## α-Al2O3 (0001), clean surface, reaction Al* + In(CH3)3(g) → [1 In in Al's place]* + Al(CH3)3(g) at a top Al atom (originally bonded to 3 O), 1.37 nm² slab cell
ωB97M-V//r²SCAN+rVV10 results
remark: not checked against measurements
conversion reaction energy: 3.26 eV